r²SCAN+rVV10 run on CsC₈Te (space group C2/m, no. 12) finished: calculated density = 3.14 g/cc, E_hull (compound itself excluded from the hull) = 69 meV atom⁻¹, crystal binding energy relative to isolated atoms = 6.65 eV atom⁻¹, total DOS at the Fermi energy = 0.19 per eV per atom
r²SCAN run on Sc6SeS5 (space group C2/m) finished: atomic volume = 18.1 Å^3/atom
HSEsol run on Tl₂Ag₇Zn₁₆Al₇Te₃₂ (space group Cmm2, no. 35) finished: net spin moment = 0.00 Bohr magnetons per atom
r²SCAN+rVV10 run on Si3SeS5 (space group C2/m) finished: net spin moment = 0.00 Bohr magnetons per atom
r²SCAN run on Cu₁₄Ni₂Te₁₅ (space group Pm, no. 6) finished: net spin moment = 0.00 Bohr magnetons per atom
r²SCAN run on CsCuThSe₃ (space group Cmcm, no. 63) finished: bulk modulus = 30 GPa
HSE06 run on LaAcO2S (space group P3m1) finished: computed Eg (direct) = 4.41 eV, computed band gap with SOC = 4.20 eV
r²SCAN run on Cu3AlTe3 (space group Pnma) finished: atomic volume = 24.7 Å^3/atom
r²SCAN run on Ag4TiGe3Te8 (space group R-3m) finished: heat of formation = -0.15 eV atom⁻¹
r²SCAN run on PrAl₂N₃ (space group Cmc2₁, no. 36) (remark: 4f moments left out) finished: net spin moment = 0.00 Bohr magnetons per atom
HSE06+D3 run on Cs₂LiCuTe₂ (space group P-4m2, no. 115) finished: computed band gap Eg = 1.90 eV
r²SCAN run on KFe₄B₄ (space group P4₂/n, no. 86) finished: calculated density = 5.10 g/cc, E_hull (compound itself excluded from the hull) = 326 meV atom⁻¹, crystal binding energy relative to isolated atoms = 4.83 eV atom⁻¹, total DOS at the Fermi energy = 0.33 per eV per atom
r²SCAN+rVV10 run on ArXe₃₅ (space group P-6m2, no. 187), (11-21) facet finished: surface energy γ = 0.07 J m⁻²
r²SCAN run on SrRuIn₄ (space group Pmma, no. 51) finished: computed band gap Eg = 0.00 eV
r²SCAN run on VFeB₆ (space group P6₃/mmc, no. 194) finished: G = 162 GPa, Young's modulus (Y) = 384 GPa
r²SCAN run on BeRh₂O₄ (space group Pnma, no. 62), (310) facet finished: surface energy γ = 2.28 J m⁻²